Calculated properties

LaNiGa (space group P21/c), (010) surface, ending in Ni over LaGa | r2SCAN | WF: 3.39 eV